Within r2SCAN+rVV10, the (10-2) surface of BaCaSb4 (Pm) is found to have a γ<sub>surf</sub> of 0.49 J/m².

hexagonal Y<sub>3</sub>S<sub>4</sub> (P6<sub>3</sub>/m, #176) was studied in DFT (r2SCAN), where its average volume per atom equals 28.5 A^3/atom.

Within DFT (r2SCAN), spinel HgCr<sub>2</sub>O<sub>4</sub> is found to have an E<sub>f</sub> of -1.85 eV atom⁻¹.

Within DFT (r2SCAN), the (101) surface of Sm5Ir3 (P4/ncc) (remark: perhaps lowered by a distortion) is found to have a γ<sub>surf</sub> of 1.15 J/m².

The (10-1) surface of Ba2SiTe4 (P21/m) was studied in r2SCAN+rVV10, where its CBM depth below vacuum (semi-local functional) equals 2.75 eV and its semilocal ionization energy equals 4.16 eV.

The O interstitial (O<sub>i</sub>) in monoclinic Hf<sub>3</sub>ZrN<sub>2</sub> (C2/m, #12) was studied in DFT (r2SCAN), where its binding energy of a single interstitial O atom equals 5.41 eV, its partial atomic volume of a single added O atom equals -1.4 Å³ and its ΔM<sub>tot</sub> of the cell on adding one O atom equals 0.00 Bohr magnetons.

Within the study of adsorption in HSE06 (starting from r2SCAN's structures), the orthorhombic Mg<sub>11</sub>Mn<sub>2</sub>O<sub>13</sub> (011) surface (Immm, #71) (remark: on one of two sides that nearly tie) is found to have a HSE06 adsorption energy of OH of -0.75 eV.

monoclinic Pb<sub>3</sub>SiO<sub>5</sub> (P2<sub>1</sub>, #4) was studied in DFT (r2SCAN), where its average volume per atom equals 16.4 A^3/atom.

Ca-site Ag (Ag<sub>Ca</sub>) in orthorhombic CaO<sub>3</sub> (Aea2, #41) was studied in the study of a defect (r2SCAN, against HSE06's band edges, with one trapped carrier's self-interaction removed), where its energy of formation of the defect with the Fermi energy at the gap centre, in the growth limit that favours it equals 0.31 eV and its defect formation energy at mid-gap on the lowest-energy site under the most favorable growth conditions equals 0.31 eV.

Zr4Ru2In5 (P2/m) was studied in DFT (r2SCAN), where its modulus of rigidity (G) equals 51 GPa and its Young's modulus equals 131 GPa.

hexagonal Ti<sub>3</sub>Cr<sub>2</sub>Ge<sub>3</sub> (P6<sub>3</sub>/mcm, #193) (without spin polarization) was studied in r2SCAN+rVV10, where its average volume per atom equals 14.2 A^3/atom.

KSnAs (P63mc) was studied in r2SCAN+rVV10, where its E<sub>f</sub> equals -0.51 eV atom⁻¹.

tetragonal CaPd<sub>2</sub>Cu (I4/mmm, #139) was studied in DFT (r2SCAN), where its E<sub>f</sub> equals -0.36 eV atom⁻¹.

Within hybrid DFT (HSE06), monoclinic HfMo<sub>2</sub>O<sub>8</sub> (C2/c, #15) is found to have an average volume per atom of 13.0 A^3/atom.

Within DFT (r2SCAN), orthorhombic Cs<sub>2</sub>SiP<sub>2</sub> (Ibam, #72) is found to have a net spin moment of 0.00 μ_B/atom.

the orthorhombic La<sub>3</sub>Mn<sub>4</sub>Sn<sub>4</sub> (011) surface (Immm, #71) was studied in DFT (r2SCAN), where its r²SCAN adsorption energy E<sub>ads</sub> of molecularly adsorbed H<sub>2</sub>O equals -0.90 eV.

Within DFT (r2SCAN), κ-Hf<sub>9</sub>Mo<sub>4</sub>B is found to have a modulus of rigidity (G) of 68 GPa and a Young's modulus of 177 GPa.

tetragonal Pt<sub>5</sub>AlSb (P4/mmm, #123) was studied in DFT (r2SCAN), where its modulus of rigidity (G) equals 75 GPa and its Young's modulus equals 201 GPa.

tetragonal Mg<sub>4</sub>Cu (P4/mbm, #127) was studied in DFT (r2SCAN), where its net spin moment equals 0.00 μ_B/atom.

trigonal NaScP<sub>2</sub>S<sub>6</sub> (P-31c, #163) was studied in hybrid DFT (HSE06), where its theoretical VBM–CBM gap equals 3.50 eV.

β-Ga<sub>2</sub>Se<sub>3</sub> was studied in a fit to the RPA's screening (on r2SCAN's bands), where its range-separation parameter μ equals 1.19 Å⁻¹.

Bi-site Mg (Mg<sub>Bi</sub>) in orthorhombic Bi<sub>2</sub>Se<sub>2</sub>S (Pnma, #62) was studied in the study of a defect in HSE06 (with r2SCAN+rVV10's lattice and size correction), where its donor level below the CBM (HSE06) equals 0.93 eV, its defect acceptor charge transition level (CTL) relative to E<sub>V</sub> from the HSE06 hybrid functional equals 0.66 eV and its deepest defect level from the nearest band edge (HSE06) equals 0.66 eV.

orthorhombic Sn<sub>2</sub>Te<sub>2</sub>Se (Pnma, #62) was studied in r2SCAN+rVV10, where its average volume per atom equals 30.4 A^3/atom.

Within r2SCAN, Reuss's bound at 300 K, trigonal CdSb<sub>2</sub>O<sub>6</sub> (P-31m, #162) is found to have a r2SCAN-calculated K<sub>Reuss</sub> at 300 K of 109.7 GPa.

Within DFT (PBEsol), Cr5Si3 (I4/mcm) is found to have a ρ<sub>calc</sub> of 6.25 g/cm³, a formation energy with respect to competing phases of 58 meV/atom and a N(E<sub>F</sub>) of 0.85 per eV per atom. Experimentally, Cr5Si3 (I4/mcm) has a density of 5.73 g/cm³ (X-ray).

Within DFT (r2SCAN), the orthorhombic Ta<sub>4</sub>BeB<sub>3</sub> (013) surface (Pmm2, #25) is found to have a γ<sub>surf</sub> of 3.73 J/m².

Within r2SCAN+D4, orthorhombic SiS (Cmc2<sub>1</sub>, #36) is found to have a modulus of rigidity (G) of 21 GPa and a Young's modulus of 52 GPa.

Within DFT (r2SCAN), Ca2ScGaO5 (Ima2) is found to have an E<sub>f</sub> of -3.09 eV atom⁻¹.

triclinic Al<sub>7</sub>Ti<sub>8</sub>NbN<sub>16</sub> (P-1, #2) was studied in DFT (r2SCAN), where its E<sub>f</sub> equals -1.56 eV atom⁻¹.

Within RPBE, the tetragonal ErCuAs<sub>2</sub> (102) surface (P4/nmm, #129) is found to have a RPBE-calculated hydrogen adsorption energy ΔE_H* of -0.13 eV.

trigonal Sc<sub>2</sub>Hf<sub>3</sub>N<sub>4</sub> (P-3m1, #164) was studied in DFT (PBEsol), where its E<sub>f</sub> equals -1.83 eV atom⁻¹.

Within DFT (r2SCAN), the (001) surface of Bi6Ti3WO18 (P1) is found to have a γ<sub>surf</sub> of 0.70 J/m².